DFT results

## orthorhombic Nb2O8RuV (Immm), -2% biaxial strain in the (001) plane
MACE-MPA-0 (machine-learned potential) results
volume per atom: 11 Å³/atom